Formula	Symmetry	Functional	Bulk modulus K [GPa]
NiAlCu2	I-4m2	EAM (force field)	75
Lu2IClBr4	P1	PET-OMat-S+D3(BJ) (machine-learned potential)	12
Se2F	C2/m	rVV10	49
MgYPd2	Fm-3m	r²SCAN	96